Calculated properties

| Crystal | System | Theory | Remark | Quadrupole coupling C_Q of ⁶⁷Zn [MHz] |
|---|---|---|---|---|
| amorphous InGaZnO4 | Zn atom (bonded to 4 O; 3.67 Å from the defect) at an O vacancy (charge +2; the missing O was bonded to 1 Ga and 2 Zn; nearest metals Zn at 2.3 Å, Zn at 3.0 Å, Ga at 3.4 Å, Zn at 3.5 Å and Ga at 3.6 Å) | HSE06 on r²SCAN geometries | such values missed their lab check; a learned potential made the glass; includes a lasting rearrangement of the glass; the sign means little, as η is near 1 | 42.4 |